Calculated properties

monoclinic Sc6GeTe5 in C2/m, (131) face, Sc-terminated, with Sc4GeTe5 beneath by DFT-r2SCAN => surface energy 0.5 J/m2
hexagonal Gd3CdAlS7 in P63, (10-10) face, terminated by half a layer of Cd, with S beneath by DFT-r2SCAN => surface energy 0.6 J/m2
hexagonal Sc5Sn3Si in P63/mcm, (0001) face, terminated by half a layer of Sc2Si, with Sc3Sn3 beneath by DFT-r2SCAN => surface energy 1.2 J/m2
tetragonal Ni8Ir in I4/mmm, (100) face, terminated by 3 Ni, with Ni2Ir beneath by DFT-r2SCAN => surface energy 2.4 J/m2
cubic Ga3AlP4 in P-43m, (100) face, terminated by half a layer of Ga, with 2 P beneath by DFT-r2SCAN => surface energy 1.2 J/m2
KSi2P3 in C2/c, (110) surface, ending in 2 P over 2 Si by DFT-r2SCAN => surface energy 0.7 J/m2
monoclinic Mg3VO4 in P2/c, (121) face, Mg3VO4-terminated, with Mg3VO4 beneath by r2SCAN+U => surface energy 1.2 J/m2
Sr3Au2 in R-3, (10-10) surface, ending in Sr2Au over Au by DFT-r2SCAN => surface energy 0.5 J/m2
orthorhombic Sr3Au4Sn4 in Immm, (010) face, Sr3Au4Sn4-terminated, with Sr3Au4Sn4 beneath by DFT-r2SCAN => surface energy 0.7 J/m2
Sr2RhO4 in I4/mmm, (101) surface, ending in half a plane of O over Sr by DFT-r2SCAN => surface energy 1.3 J/m2
MgNb2O6 in Pbcn, (110) surface, ending in O over O and MgNb by DFT-r2SCAN => surface energy 1.1 J/m2
α′-FeCo, (110) face, FeCo-terminated, with FeCo beneath by DFT-r2SCAN => surface energy 2.7 J/m2
orthorhombic In2VO5 in Pna21, (100) face, terminated by 2 O, with InV beneath by r2SCAN+U => surface energy 1.2 J/m2
orthorhombic SnO in Pmn21, (120) face, O-terminated, with Sn beneath by r2SCAN+rVV10 => surface energy 0.5 J/m2
K2Hg7 in P-3m1, (0001) surface, ending in half a plane of Hg over K by DFT-r2SCAN => surface energy 0.2 J/m2
double perovskite Sr2YNbO6, (10-1) face, O-terminated, with O and O beneath by DFT-r2SCAN => surface energy 1.2 J/m2
monoclinic CsAg3Se2 in C2/m, (010) face, CsAg3Se2-terminated, with CsAg3Se2 beneath by r2SCAN+rVV10 => surface energy 0.5 J/m2
monoclinic AuSn in P21/m, (100) face, Au-terminated, with Sn beneath by DFT-r2SCAN => surface energy 0.7 J/m2
ErZn12 in I4/mmm, (110) surface, ending in half a plane of Zn over 2 Zn and 2 Zn by DFT-r2SCAN => surface energy 1.3 J/m2
orthorhombic BiMoO4 in Cmcm, (102) face, terminated by O (out of BiMoO4), with BiMoO3 (out of BiMoO4) and BiMoO4 beneath by DFT-r2SCAN => surface energy 0.8 J/m2
Hf5Te4 in I4/m, (100) surface, ending in Te over Hf by DFT-r2SCAN => surface energy 0.8 J/m2
cubic Au3TaTe4 in P-43m, (110) face, terminated by half a layer of Au2Te2, with AuTaTe2 beneath by r2SCAN+rVV10 => surface energy 0.6 J/m2
orthorhombic SrNi2P4 in Fddd, (010) face, terminated by 2 P, with SrNi2 beneath by DFT-r2SCAN => surface energy 1.0 J/m2
double perovskite NaCa2IO6, (001) face, Ca-terminated, with O beneath by DFT-r2SCAN => surface energy 1.2 J/m2